| Compound | Space group | System | Theory | Remark | Mean phonon-defect scattering rate (2 THz) [ns⁻¹] | Mean phonon-defect scattering rate (3 THz) [ns⁻¹] | Mean phonon-defect scattering rate (4 THz) [ns⁻¹] | Mean phonon-defect scattering rate (6 THz) [ns⁻¹] | Mean phonon-defect scattering rate (8 THz) [ns⁻¹] | Mean phonon-defect scattering rate (12 THz) [ns⁻¹] |
|---|---|---|---|---|---|---|---|---|---|---|
| 3C-SiC | F-43m, no. 216 | interstitial Fe atom, neutral, 2 unpaired electrons, 1e20 defects/cm³ | HSE06 (partly with r2SCAN force constants) + T-matrix and Boltzmann transport | the same calculation in r2SCAN missed its lab check; leaves out scattering by the defect's spin or reorientation; from a small supercell, whose images affect the defect strongly | 0.66 | 6.0 | 64 | 210 | 120 | 120 |